Computed values

UPd2Ge2 (#139)
functional: r²SCAN
D_calc: 10.69 g/cm^3
decomposition energy (negative if stable): -36 meV/atom
E_coh: 4.88 eV per atom
DOS at EF: 0.66 per eV per atom